Computed values

According to ωB97X-D3(BJ), gaseous TaCl3Br (name: bromotrichlorotantalum) has a zero-point energy of 0.122 eV, a lowest harmonic wavenumber of 61 cm-1 and a highest harmonic wavenumber of 417 cm-1.

According to HSE06 on r2SCAN+rVV10 geometries, layered hexagonal AlN co-doped with 4.17 cat% Zn and 4.17 cat% Ti, held flat (fully relaxed, single Al44Zn2Ti2N48 SQS) (remark: not checked against measurements) has an energy relative to the wurtzite phase of 198.6 meV per formula unit.